Calculated properties

The (001) surface of TiVGe (space group I4/mmm) (6.9 Å film) was studied in optB88-vdW (remark: doubtful: it includes the strain energy of another functional's geometry), where its E_surf equals 1.7 J m-2.
LaScSe2(11-20) (space group R-3m) (slab thickness = 4.0 Å) was studied in PBEsol, where its E_surf equals 0.9 J m-2.
AlB3P2As2(11-20) (space group P3m1) (slab thickness = 5.1 Å) was studied in MACE-MPA-0 (machine-learned potential), where its E_surf equals 0.6 J m-2.
Within PET-MAD-S 1.6 (machine-learned potential), the (001) surface of YZn2Ge2 (space group Cmcm) (4.0 Å film) is found to have an E_surf of 0.9 J m-2.
Within PBEsol, Co3Si(100) (space group Cmcm) (slab thickness = 9.3 Å) is found to have an E_surf of 3.2 J m-2.
Within LDA, the (100) surface of Zn2SiO4 (space group I-42m) (7.1 Å film) (remark: doubtful: it includes the strain energy of another functional's geometry) is found to have an E_surf of 1.0 J m-2.
Pb5Se2Te3(100) (space group Immm) (slab thickness = 6.7 Å) was studied in LDA (remark: doubtful: it includes the strain energy of another functional's geometry), where its E_surf equals 0.5 J m-2.
MnFe2PdNi2(110) (space group P4mm) (slab thickness = 7.4 Å) was studied in vdW-DF (remark: doubtful: it includes the strain energy of another functional's geometry), where its E_surf equals 1.8 J m-2.
Within PBEsol, Co2Al5(11-20) (space group R-3m) (slab thickness = 6.9 Å) is found to have an E_surf of 1.6 J m-2.
cobalt phosphosulfide(010) (space group P2_1/c) (slab thickness = 8.0 Å) was studied in PET-OMat-S (machine-learned potential), where its E_surf equals 1.2 J m-2.
Within SevenNet-0 (machine-learned potential), the (001) surface of Ti2Cr2C3 (space group C2/m) (14.4 Å film) is found to have an E_surf of 1.7 J m-2.
Ti3Ru(110) (space group P4/mmm) (slab thickness = 8.6 Å) was studied in r²SCAN+SOC, where its E_surf equals 2.0 J m-2.
Within HSE06, GdPtSi(110) (space group I4_1md) (slab thickness = 4.3 Å) (remark: doubtful: it includes the strain energy of another functional's geometry) is found to have an E_surf of 1.8 J m-2.
Within PBEsol, YZn2Sn2(001) (space group Cmcm) (slab thickness = 6.5 Å) is found to have an E_surf of 1.0 J m-2.
Within r2SCAN, CaLa2ZrO6(11-20) (space group R-3) (slab thickness = 6.0 Å) is found to have an E_surf of 0.9 J m-2.
Within PBEsol, CaRhAsF(101) (space group P4/nmm) (slab thickness = 10.8 Å) is found to have an E_surf of 0.8 J m-2.
Within EAM (force field), Au2Ag3(010) (space group Immm) (slab thickness = 8.2 Å) is found to have an E_surf of 1.0 J m-2.
Within HSE06, the (11-20) surface of La2Pt3PdSn2 (space group P3m1) (9.2 Å film) (remark: doubtful: it includes the strain energy of another functional's geometry) is found to have an E_surf of 1.1 J m-2.
Within PBEsol, Mg6Pt2Ag(10-11) (space group P-3m1) (slab thickness = 3.6 Å) is found to have an E_surf of 1.0 J m-2.
IrPt2(10-10) (space group P-3m1) (slab thickness = 21.5 Å) was studied in PBEsol, where its E_surf equals 2.3 J m-2.
Within PET-OMat-S (machine-learned potential), Ir2CoPt(110) (space group P4mm) (slab thickness = 7.6 Å) is found to have an E_surf of 2.5 J m-2.
LaPdIn2(001) (space group Cmcm) (slab thickness = 11.2 Å) was studied in r²SCAN+D3(BJ)+SOC (remark: doubtful: it includes the strain energy of another functional's geometry), where its E_surf equals 1.3 J m-2.
The (100) surface of Y2Sc2Ge2N (space group I4/mmm) (8.5 Å film) was studied in PBEsol, where its E_surf equals 1.5 J m-2.
Within PBEsol, the (110) surface of CaZrIr2 (space group P4/mmm) (9.1 Å film) is found to have an E_surf of 1.7 J m-2.
Within r²SCAN+SOC, Sr6RhSb2(10-10) (space group P-62m) (slab thickness = 15.0 Å) (remark: doubtful: it includes the strain energy of another functional's geometry) is found to have an E_surf of 0.4 J m-2.
Zn4Al3(0001) (space group P6_3/m) (slab thickness = 9.2 Å) was studied in PBEsol, where its E_surf equals 0.7 J m-2.
Within HISS, Ag2ZnF5(001) (space group Cmcm) (slab thickness = 10.6 Å) (remark: doubtful: it includes the strain energy of another functional's geometry) is found to have an E_surf of 0.1 J m-2.
Within PBEsol, VMnFeCo(110) (space group F-43m) (slab thickness = 6.0 Å) (remark: doubtful) is found to have an E_surf of 2.9 J m-2.
Al4P3As(11-20) (space group P3m1) (slab thickness = 5.8 Å) was studied in MS-PBEl (remark: doubtful: it includes the strain energy of another functional's geometry), where its E_surf equals 0.8 J m-2.
Within PBEsol, Ca2PtP(010) (space group Amm2) (slab thickness = 4.3 Å) is found to have an E_surf of 0.8 J m-2.
Co4PtAl5(110) (space group P4/mmm) (slab thickness = 7.9 Å) was studied in LDA (remark: doubtful: it includes the strain energy of another functional's geometry), where its E_surf equals 2.5 J m-2.
LaNbPO(100) (space group P4/nmm) (slab thickness = 8.0 Å) was studied in r2SCAN, where its E_surf equals 1.5 J m-2.